Mg3CuN in Pm-3m
functional: DFT (LDA)
formation energy: -0.38 eV per atom